DFT results

crystal	symmetry	system	functional	result
MnIrBe2	Fm-3m	(331) surface	DFT (r2SCAN)	electron work function 4.40 eV
MgCuZn3	Fm-3m	-	DFT (r2SCAN)	crystallographic density D_x 6.42 g/cm³; formation energy ΔE_cp relative to the most competing phases 45 meV atom⁻¹; cohesive energy 2.12 eV per atom; DOS(E_F) 0.25 per eV per atom
Ti₄MoN₄	I4/m	-	DFT (r2SCAN)	average volume per atom 10.4 Å³ per atom
Sr₃Ge₁₀	R-3m	-	r2SCAN+rVV10	average volume per atom 24.4 Å³ per atom
Li2NiO2	Cmc21	(110) surface	r2SCAN+U	surface energy σ 1.04 J m-2
CaLaTiNbO₆	Cc	-	DFT (r2SCAN)	B_0 177 GPa
Li2BiIO5	P-1	-	DFT (r2SCAN)	average volume per atom 13.4 Å³ per atom
CaIr₅Si₃	Pnma	-	DFT (r2SCAN)	net spin moment 0.00 μ_B/atom